DFT results

Within r2SCAN-D4//ωB97X-D3(BJ), the gas-phase ligand exchange Ru(CH2CHCH2)2(cod) + SiH3N(CH3)2 → Ru(CH2CHCH2)(N(CH3)2)(cod) + SiH3CH2CHCH2 (cod: 1,5-cyclooctadiene) (remark: not checked against measurements; part of the path wasn't followed, so the barrier may be higher) is found to have a transition-state enthalpy at 298 K (relative to the separated reactants, singlet path) of 184.4 kJ/mol. the gas-phase ligand exchange Ni(acac)2 + Al(CH3)2Cl → Ni(acac)Cl + Al(acac)(CH3)2 (acac: acetylacetonate) was studied in PBE0-D3(BJ)//ωB97X-D3(BJ) (remark: not checked against measurements; a ground state's spin is unsure), where its transition-state enthalpy at 298 K (relative to the separated reactants, triplet path, step 2 of 2) equals -80.7 kJ/mol.